DFT results

ZnPtRhCa2 [Imm2]; r²SCAN; CIELAB lightness L*: 74; redness (a*): 1; CIELAB b*: 4; CIE 1976 a,b chroma: 4
ZnCuNb2 [P4/mmm]; r²SCAN; CIELAB lightness L*: 77; redness (a*): -2; CIELAB b*: -3; CIE 1976 a,b chroma: 3
MgCa3N2 [C2/m]; r²SCAN+rVV10; CIELAB lightness L*: 53; redness (a*): -5; CIELAB b*: -7; CIE 1976 a,b chroma: 9
CoFeTi2 [P4/mmm]; r²SCAN; CIELAB lightness L*: 77; redness (a*): 1; CIELAB b*: 0.00; CIE 1976 a,b chroma: 1
InPd [P213]; r²SCAN; CIELAB lightness L*: 82; redness (a*): -2; CIELAB b*: 9; CIE 1976 a,b chroma: 9
VSe2 [P63/mmc]; r²SCAN+rVV10; CIELAB lightness L*: 67; redness (a*): 4; CIELAB b*: 4; CIE 1976 a,b chroma: 6
W4GaS8 [F-43m]; r²SCAN; CIELAB lightness L*: 67; redness (a*): -3; CIELAB b*: -4; CIE 1976 a,b chroma: 5
Ni2Fe3 [P4/mmm]; r²SCAN; CIELAB lightness L*: 83; redness (a*): -2; CIELAB b*: 4; CIE 1976 a,b chroma: 4
Al3Ga4Ba [P4/mmm]; r²SCAN; CIELAB lightness L*: 85; redness (a*): -1; CIELAB b*: 0.00; CIE 1976 a,b chroma: 1
Zn2CuNi9 [P4/mmm]; r²SCAN; CIELAB lightness L*: 84; redness (a*): 0.00; CIELAB b*: 5; CIE 1976 a,b chroma: 5
Ti2CeSrO6 [I-42m]; r²SCAN+U; CIELAB lightness L*: 40; redness (a*): -3; CIELAB b*: -5; CIE 1976 a,b chroma: 5
SnCa2Ge2 [P4/mbm]; r²SCAN; CIELAB lightness L*: 79; redness (a*): -5; CIELAB b*: 4; CIE 1976 a,b chroma: 6
In2Pt3Pd3 [Pmmm]; r²SCAN; CIELAB lightness L*: 84; redness (a*): 0.00; CIELAB b*: 4; CIE 1976 a,b chroma: 4
Sn3Pd4ScBa2 [P-4m2]; r²SCAN; CIELAB lightness L*: 76; redness (a*): -8; CIELAB b*: 9; CIE 1976 a,b chroma: 12
Ni9NbGe2 [P4/mmm]; r²SCAN; CIELAB lightness L*: 82; redness (a*): 1; CIELAB b*: 4; CIE 1976 a,b chroma: 4
Ca6Mg2Ir [Fm-3m]; r²SCAN; CIELAB lightness L*: 84; redness (a*): 0.00; CIELAB b*: 11; CIE 1976 a,b chroma: 11